Within RPBE, TaN [P-62m] is found to have a mean density of states in a window of roughly ±0.4 eV centred on EF of 0.114 states/eV per atom.
VTaC2 [R-3m] was studied in PBEsol, where its mean density of states in a window of roughly ±0.4 eV centred on EF equals 0.417 states/eV per atom.